First-principles data

## orthorhombic Sb₂SSeI₂ in #31
PET-MAD-S 1.6+D3(BJ) (machine-learned potential) results
enthalpy of formation: -0.51 eV/atom

## monoclinic SnPbCSi in #6, (4+4) SL
PET-OMAD-S (machine-learned potential) results
enthalpy of formation: 0.87 eV/atom